Calculated properties

3C-SiC, nitrogen-hydrogen pair (N_C–H_i), 3C polytype, charge 0, C2v symmetry, local vibrational mode: the 3rd highest of 4 / r²SCAN / harmonic frequency 1369 cm⁻¹ / wavenumber ν̃ in the harmonic approximation for ²H on the defect's H site 1021 cm⁻¹
Al3Ti (space group I4/mmm), free-standing 1.33 nm diameter [110] nanowire, D022 structure, 48 atoms per repeat, as Al36Ti12 / RPBE on rescaled r2SCAN geometries / maximum atomic magnetic moment 1.04 μB / minimum local magnetic moment (negative if antiparallel to the largest) -0.03 μB / Σμ_i over all atoms in the 48-atom cell 2.88 μB
solid Ni(C10H20N3S2)2 (C10H20N3S2 has SMILES CCN(CC)C(=S)N=C([S-])N(CC)CC), 2 formula units per primitive cell of the P-1 molecular crystal / r2SCAN+rVV10//rev-vdW-DF2 (remark: the same calculation in rev-vdW-DF2 missed its lab check on differences between like compounds; melting and decomposition are ignored; a very soft mode may overstate the entropy and pressure) / vapour pressure at 275 °C expressed as log₁₀(p/Pa) 0.1
Si-site vacancy near SiO2 on Si(001), model #3, 3.4 Å into the Si from interface 1, Si coordination 4 / HSE (remark: one site in one model; one charge is only metastable; includes a wider rearrangement of the stack; this method missed its lab check) / vertical charge transition level above the Si VBM (charge -1 → -2) 1.44 eV / lattice relaxation energy following the vertical -1 → -2 transition 0.14 eV / vertical charge transition level above the Si VBM (charge -2 → -1) 1.08 eV / lattice relaxation energy following the vertical -2 → -1 transition 0.22 eV / mass-weighted displacement ΔQ between charge states -1 and -2 2.9 amu^½ Å
Ti5Si3 (space group P63/mcm), interstitial N, most stable site, N next to 6 Ti, N taken from N2 gas / r²SCAN (remark: not checked against measurements) / energy of solution ΔE_sol (ZPE not included) -3.88 eV / zero-point-corrected energy of solution ΔE_sol -3.88 eV
amorphous oxide of Ga and Zn in the atomic ratio 1:1, O atom (bonded to 3 Ga; 3.64 Å from the defect) at interstitial H (charge -1; as H on metal; nearest metals Zn at 1.6 Å, Zn at 2.0 Å, Zn at 3.2 Å, Ga at 3.2 Å and Zn at 3.5 Å) / LAK on r2SCAN geometries (remark: such values missed their lab check; a learned potential made the glass; usually not the lowest form at this charge) / ¹⁷O QCC (C_Q) 5.29 MHz
cubic SrTiO3 (Pm-3m) with Mo at 12.5% of the Ti positions and a dopant density of 2.1 × 10²¹ /cm³, periodic charge-neutral doping, pristine r2SCAN lattice constants, SOC not included / TASK on r2SCAN geometries (remark: not checked against measurements; its carriers are neither clearly free nor bound) / band center of the minority-spin Mo d impurity band in the conduction band relative to E_VBM 4.69 eV / bottom of the minority-spin molybdenum d level in the conduction band above the valence band edge 4.51 eV / top of the minority-spin-channel Mo d band inside the conduction band, referenced to the VBM 4.87 eV / degree of filling of the minority-spin molybdenum d impurity level lying in the conduction band 0.0 % / Mo weight of the minority-spin Mo d level in the CB 28 %
fluorinated bixbyite In2O3(111) with 3.4 F/nm², reaction In(OiPr)3* → In vacancy + In(OiPr)3(g) at a top In atom (originally bonded to 3 O and 3 F), 1.78 nm^2 surface supercell / RPBE//r2SCAN+rVV10 (remark: not checked against measurements; a state may be metastable) / desorption energy of the volatile etch product 2.78 eV
Hf(NMe2)4 adsorbed on fluorinated anatase TiO2(001), with 4.7 terminal F per nm², coverage 0.78 per nm², reacted: split into HfC6H18N3 (on F, O and Ti) and C2H6N (on Ti), 1 Hf-N bond opened / rev-vdW-DF2//r2SCAN+rVV10 (remark: not checked against measurements; the real surface's reconstruction is left out; other products may be lower) / reactive adsorption energy from the gas (negative if exothermic) -2.59 eV
bare β-Ga2O3 (010) surface, C atom (in CH3; bonded to 3 H, and to Ga of the surface) of reacted GaMe3 (split into C2H6Ga (on O) and CH3 (on Ga)), coverage 0.73 × 10¹⁴ cm⁻² / HSE06 ΔSCF on r2SCAN+rVV10 geometries (remark: its lab check passed, but had no case like this; the surface is metastable, as it has a lower form; other products may be lower) / C 1s core-level binding energy (CLBE, from the surface's pre-adsorption vacuum level, aligned to one measured peak) 289.16 eV
baddeleyite-type HfO2, tin-tungsten pair (Sn_Hf–W_Hf), charge -1, spin 1/2, about C1 symmetry, nucleus: O with 2 Hf at 2.01 to 2.10 Å and 1 Sn at 2.06 Å, 4.61 Å from the atom with the most spin / r2SCAN on HSE06 geometries (remark: this charge is never the stable one; may be spin-contaminated) / e²qQ/h for ¹⁷O -1.81 MHz / ∫(ρ↑ − ρ↓) dV over the atom's Voronoi cell -0.047 electrons
splitting of surface-bound SiH3N(CH3)2 into adsorbed SiH2N(CH3)2 and one hydrogen adatom on the silicon-terminated (111) face of NiSi2 precovered with 15.6 nickel atoms per square nanometer, cell cross-section 1.15 nm^2 / r2SCAN+rVV10//rev-vdW-DF2 (remark: the same calculation in rev-vdW-DF2 missed its lab check on clean surfaces' barriers; it binds differently on the clean surface) / change in apparent activation energy relative to the clean surface, both measured from the gas phase -1.54 eV
bare β-Si3N4(0001), Co atom (bonded to 4 C and Co, and to N and Si of the surface) of intact adsorbed dicobalt hexacarbonyl tert-butylacetylene, coverage 0.67 per nm² / r2SCAN ΔSCF on r2SCAN+rVV10 geometries (remark: its lab check passed, but had no case like this; the surface is metastable, as it has a lower form; partly dissociated, with a bond stretched by over 18%; its calibration, in a metal, may not carry over; at best metastable, as a reacted form is lower; a bond of the surface opens; less sure for a transition metal in a compound) / Co 2p3/2 core-level binding energy (CLBE, from the surface's pre-adsorption vacuum level, aligned to one measured peak) 785.40 eV
Al2Cu (space group #140), W randomly substituted for Al, c = 6.2/100 per lattice site, or 9% relative to Al sites only / LDA on PBEsol geometries / g(EF), electronic density of states per atom at the Fermi level 0.37 states/(eV atom)
alpha-Ge, substitutional iridium, neutral charge state, 1 unpaired electron, defect concentration 1 × 10²⁰ cm⁻³ / r2SCAN + T-matrix and Boltzmann transport (remark: this method missed its lab check; leaves out scattering by the defect's spin or reorientation) / kL (T = 300 K, boundary scattering length 20 nm) 6.30 W/(m K) / kL (T = 300 K, boundary scattering length 100 nm) 11.2 W/(m K) / kL (T = 300 K, boundary scattering length 1000 nm) 17.1 W/(m K)
rutile SnO2 (space group P42/mnm), Au on Sn's site, in its lowest form at each charge / HSE (remark: not checked against measurements) / V_rel (q = 0) -0.5 Å³